formula; space group; case; method; remark; result
HfN; Fm-3m, cubic; unsupported nanowire of diameter 1.28 nm with its axis along [110], made, 36 atoms per unit cell, composition Hf18N18; PBEsol on rescaled r2SCAN geometries; not checked against measurements; "excess energy with respect to bulk at 0 K 0.599 eV/atom; surface excess energy based on nominal area at 0 K 2.71 J/m2"
TiSi2; Cmcm, orthorhombic; freestanding 2.25 nm thick membrane with (010) surface orientation, made, 16 atomic layers thick, Si surface and Ti subsurface layers on each side, 1.99 Å apart before relaxation; r²SCAN; not checked against measurements; "energy per atom relative to the bulk crystal at 0 K (excess atoms referenced to diamond-structure Si) 0.151 eV/atom; surface energy per nominal area at 0 K (excess atoms referenced to diamond-cubic Si) 1.92 J/m2"
VSi2; P6_222, hexagonal; freestanding 1.13 nm thick membrane with (10-10) surface orientation, made, 17 atomic planes thick, silicon outermost on each side, initially 0.64 Å from the silicon plane beneath; r²SCAN; "not checked against measurements; magnetic here, unlike the bulk, perhaps spuriously"; "energy per atom relative to the bulk crystal at 0 K (excess atoms referenced to diamond-structure Si) 0.284 eV/atom; surface energy per nominal area at 0 K (excess atoms referenced to diamond-cubic Si) 2.06 J/m2"